Calculated properties

adsorbate-free amorphous HfO2, etch step *OH + *OH → *O + H2O(g) (H2O forming from OH and a neighbouring OH; once the site has reacted with 2 HCl), 1.19 nm^2 surface supercell | HSE06-D3(BJ)//r2SCAN+rVV10 (remark: not checked against measurements; a better way to the gas may need less; one patch of a glass that a learned potential made) | desorption energy of the gaseous product 1.15 eV
α-quartz silica, (Ge_Si–Sn_Si) defect complex, charge 0, atom: O with 1 Ge at 1.74 Å and 1 Sn at 1.92 Å, 1.7 Å from the defect | PBEsol ΔSCF on r2SCAN geometries (remark: such values missed their lab check) | core-level O 1s binding-energy shift (relative to the perfect crystal) -0.59 eV
a-InGaZnO4, Zn atom (bonded to 4 O; 3.78 Å from the defect) at an O vacancy (charge 0; the missing O was bonded to 2 In, 1 Ga and 1 Zn; nearest metals In at 1.9 Å, Zn at 2.0 Å, Ga at 2.0 Å, In at 2.1 Å and Zn at 3.3 Å) | DFT (r2SCAN) (remark: such values missed their lab check; a learned potential made the glass) | quadrupole coupling C_Q of ⁶⁷Zn 29.7 MHz | field-gradient asymmetry η 0.31
bare Mo(110), reaction [C5H7O2]* + Mo(NMe2)4 → NMe2* + [C5H7O2]Mo(NMe2)3* (Mo(NMe2)4 = tetrakis(dimethylamido)molybdenum) at a full inhibitor layer of acetylacetone (enol) (bound by Hacac → C5H7O2* + ½ H2; 3.3 per nm²), less one molecule per cell,, 1.54 nm² cell | r2SCAN+rVV10 (remark: an unconfirmed saddle; the reference layer relaxed to a lower form) | Bader charge of the reacting O atom at the transition state -1.21 e | Bader charge of the reacting N atom at the transition state -1.17 e
CHC adsorbed on Ru(0001) precovered with 5.9 I per nm², 1.02 nm² cell | rev-vdW-DF2 | net Bader charge on the adsorbate -0.72 e | work function change on adsorption 0.13 eV | highest harmonic wavenumber of the adsorbate 3044 cm-1